Calculated properties

We ran DFT (r2SCAN) on TiAg₂ [No. 139] and found that its total magnetic moment per atom is 0.24 μB per atom.
When ScFeO₃ [No. 38] (constrained to the TiFeO₃ lattice) is calculated with DFT (r2SCAN), the total magnetic moment per atom is 1.00 μB per atom.
We ran DFT-PBEsol on ZrFe₄Au [No. 216] and found that its total magnetic moment per atom is 1.25 μB per atom.
When Ni₆Au₃Zn₂Cu [No. 12] is calculated with DFT (r2SCAN), the total magnetic moment per atom is 0.23 μB per atom.
We ran LDA+U on EuSb₂O₄I [No. 123] and found that its total magnetic moment per atom is 0.75 μB per atom.
When InVO₂ [No. 166] ([0001]–[11̄00] shear strain: +4.5%) is calculated with HSE03, the total magnetic moment per atom is 0.50 μB per atom.
We ran DFT (r2SCAN) on TiFe₅ [No. 216] (under 5 GPa pressure) (remark: doubtful) and found that its total magnetic moment per atom is 1.92 μB per atom.
When CdPdNiIn [No. 216] (constrained to the MgPdNiIn lattice) is calculated with DFT-PBEsol, the total magnetic moment per atom is 0.00 μB per atom.